Simulation summary

## amorphous HfO2 with 6.7 OH per nm², reaction [C7H5O2]* + HfCl4 → Cl* + [C7H5O2]HfCl3* at a full inhibitor layer of benzoic acid (bound by PhCOOH + OH* → C7H5O2* + H2O; 5.0 per nm²), 1.19 nm² cell, gas at 10 Pa
transition-state theory on r²SCAN+rVV10 results
remark: not checked against measurements; from a constrained structure, not a true saddle; one patch of a glass that a learned potential made; with estimated vibrations
activation energy of the reaction from the adsorbed state, from the local Arrhenius slope at 250 °C: 3.41 eV
log10 of the first-order pre-exponential factor for reaction of the adsorbed species in s⁻¹ at 250 °C: 11.4
log10 of the surface reaction rate constant relative to the adsorbed state, k in s⁻¹, T = 250 °C: -21.5
base-10 logarithm of the reactive sticking coefficient, 250 °C: -34.9